Calculated properties

Calculations on Si replacing As (site 3 of 4) in monoclinic AlAs4In7P4 (Pm) (with 12.5% silicon) with r2SCAN meta-GGA yield a calculated widest gap near the Fermi level of 0.509 eV and a calculated gap between filled and empty levels of 0.000 eV.
With HSE06 hybrid DFT, we obtain for Fe replacing In in delafossite copper indium oxide (R-3m) (on 1 of 7 sublattice sites) a calculated widest gap near the Fermi level of 1.869 eV, a calculated gap between filled and empty levels of 1.869 eV, a net spin moment of the cell of 5 μB and a largest spin moment on one atom of 4.233 μB.
With HSE06 hybrid DFT, we obtain for orthorhombic As5B2Ga3 (Imm2) a calculated widest gap near the Fermi level of 1.337 eV and a calculated gap between filled and empty levels of 1.337 eV.
Calculations on ZnSnGe2O7 (C2) with HISS yield a calculated widest gap near the Fermi level of 5.434 eV and a calculated gap between filled and empty levels of 5.434 eV.
Calculations on triclinic CdPbS2 (P1) with HSE06 hybrid DFT yield a calculated widest gap near the Fermi level of 1.660 eV and a calculated gap between filled and empty levels of 1.660 eV.
Calculations on Ga replacing Al in monoclinic AlH6IO4 (C2/c) (on 1 of 4 sublattice sites) with GW (G₀W₀@HSE06) yield a calculated widest gap near the Fermi level of 7.148 eV and a calculated gap between filled and empty levels of 7.148 eV.
With r²SCAN+SOC, we obtain for a neutral vacant In site (site 1 of 2) in monoclinic AlGaInP3 (Pm) (24-atom simulation cell) a calculated widest gap near the Fermi level of 1.511 eV and a calculated gap between filled and empty levels of 0.000 eV.
With mBEEF, we obtain for a neutral F interstitial in orthorhombic Cd3Hg4MgTe8 (Pmm2) (32-atom simulation cell) a calculated widest gap near the Fermi level of 0.259 eV and a calculated gap between filled and empty levels of 0.000 eV.
With B3LYP, we obtain for trigonal HgS4Te4Zn7 (P3m1) a calculated widest gap near the Fermi level of 0.588 eV and a calculated gap between filled and empty levels of 0.588 eV.
With r²SCAN+D3(BJ), we obtain for neutral interstitial Cu in rhombohedral Cs2Cu3F12Hf (R-3m) (36-atom simulation cell) (remark: not the ground state) a calculated widest gap near the Fermi level of 1.571 eV and a calculated gap between filled and empty levels of 0.000 eV.
Experiment gives undoped GaN (zincblende, F-43m) a band gap of 3.3 eV (0 K). Calculations on Au substituting for Ga in zinc-blende GaN (F-43m) (1 in 16) with DD-r²SCANH yield a calculated widest gap near the Fermi level of 1.327 eV, a calculated gap between filled and empty levels of 0.000 eV, a net spin moment of the cell of 2 μB and a largest spin moment on one atom of 0.500 μB.
Calculations on a neutral Fe antisite on the Pd site in tetragonal Cl4FePd (I-4) (24-atom simulation cell) with HSE06 hybrid DFT (remark: doubtful: the result may owe much to the strain of another method's geometry) yield a calculated widest gap near the Fermi level of 1.486 eV and a calculated gap between filled and empty levels of 1.486 eV.
With LC-ωPBE, we obtain for Ba replacing Ca in monoclinic CaO5V2 (P2_1/m) (on 1 of 4 sublattice sites) (remark: doubtful) a calculated widest gap near the Fermi level of 9.263 eV.
Calculations on a neutral H interstitial in trigonal As6BiK3Se12 (P-3) (44-atom simulation cell) with HISS yield a calculated widest gap near the Fermi level of 1.017 eV, a calculated gap between filled and empty levels of 0.969 eV, a net spin moment of the cell of 1 μB and a largest spin moment on one atom of 0.265 μB.
Calculations on a neutral O interstitial in rhombohedral FeH6Th (R-3m) (32-atom simulation cell) with DD-r²SCANH yield a calculated widest gap near the Fermi level of 2.689 eV and a calculated gap between filled and empty levels of 2.689 eV.
With HSE06 hybrid DFT, we obtain for a neutral vacant Al site (site 2 of 2) in low cordierite Al4Mg2O18Si5 (58-atom simulation cell) a calculated widest gap near the Fermi level of 3.369 eV, a calculated gap between filled and empty levels of 1.329 eV, a net spin moment of the cell of 3 μB and a largest spin moment on one atom of 0.731 μB.